[r²SCAN] B2 TaW: formation energy per atom = -0.10 eV per atom
[r²SCAN] Sc5Ni8B6C7 (I4/mmm): magnetic moment = 0.00 μB per atom
[r²SCAN] Na2Lu4Si8PN17 (Cm): rigidity modulus = 101 GPa, Young's modulus of elasticity = 255 GPa
[r2SCAN+rVV10] In2GaAs3 (Cmc21): crystal density = 5.56 g/cm3, ΔE vs. competing phases = 14 meV per atom, E_coh per atom = 3.28 eV per atom